Simulation summary

BaCuO6Se2 (Pmn2_1, no. 31)
functional: DFT-r2SCAN
electron mass parallel to the a-axis: 1.7 m_e
effective electron mass in the c direction: 3.6 m_e

beta-CoHO2
functional: r2SCAN+U
conduction-band effective mass parallel to the ab plane: 1.4 m_e
effective electron mass in the c direction: 1.3 m_e

rubidium mercury gold sulfide (RbHgAuS2) (P2/c, no. 13)
functional: r2SCAN+rVV10
electron effective mass at 9° from the normal to the bc plane: 0.38 m_e
m_e* at 9° from c: 0.49 m_e
electron effective mass along b: 2.8 m_e

BiCrO3 (P21/c)
functional: r2SCAN+U
electron effective mass along b: 0.88 m_e
electron effective mass at 3° from the normal to the bc plane: 1.5 m_e
m_e* at 3° from c: 2.5 m_e

RbInF4·2H2O (C2/c, no. 15)
functional: DFT-r2SCAN
electron effective mass perpendicular to the ab plane: 0.55 m_e
electron mass parallel to the a-axis: 0.56 m_e
electron effective mass along b: 0.61 m_e

Li2HfZrRh2Ge2 (P-4m2)
functional: DFT-r2SCAN
conduction-band effective mass parallel to the ab plane: 1.5 m_e
effective electron mass in the c direction: 2.3 m_e

C9H11AlO2Se (P-1, no. 2)
functional: r2SCAN+rVV10
electron effective mass along a direction 9° from [1−10]: 2.1 m_e
electron effective mass along a direction 3° from [110]: 2.3 m_e
electron effective mass along a direction 3° from the reciprocal axis c*: 18 m_e

ordered Cs0.5Na0.5OsO4 (P-3m1, no. 164)
functional: DFT-r2SCAN
conduction-band effective mass parallel to the ab plane: 8.9 m_e

Yb(SeO3)F (P21/c)
functional: DFT-r2SCAN
electron mass parallel to the a-axis: 28 m_e

barium strontium niobium oxide (Ba3SrNb2O9) (P6_3/mmc, no. 194)
functional: DFT-r2SCAN
conduction-band effective mass parallel to the ab plane: 1.9 m_e
effective electron mass in the c direction: 2.0 m_e

indium vanadium bromide (InVBr3) (Pnma, no. 62)
functional: r2SCAN+U+rVV10
electron effective mass along b: 0.28 m_e
electron mass parallel to the a-axis: 0.50 m_e
effective electron mass in the c direction: 21 m_e

Cs2VOF4·H2O (C2/c, no. 15)
functional: r2SCAN+U
electron effective mass along a direction 8° from [10−1]: 4.7 m_e
electron effective mass along a direction 13° from [101]: 11 m_e

cesium gadolinium zinc selenide (CsGdZnSe3) (Cmcm, no. 63)
functional: r2SCAN+rVV10
electron mass parallel to the a-axis: 2.5 m_e
effective electron mass in the c direction: 5.2 m_e
electron effective mass along b: 11 m_e

Sr2GeO4 (Fddd)
functional: DFT-r2SCAN
electron effective mass along b: 0.38 m_e
electron mass parallel to the a-axis: 0.41 m_e
effective electron mass in the c direction: 0.46 m_e

actinium zirconium ruthenium oxide (AcZrRuO6) (P312, no. 149)
functional: DFT-r2SCAN
conduction-band effective mass parallel to the ab plane: 5.8 m_e

magnesium scandium chromium sulfide (Mg2ScCr3S8) (R-3m, no. 166)
functional: DFT-r2SCAN
conduction-band effective mass parallel to the ab plane: 0.93 m_e
effective electron mass in the c direction: 7.5 m_e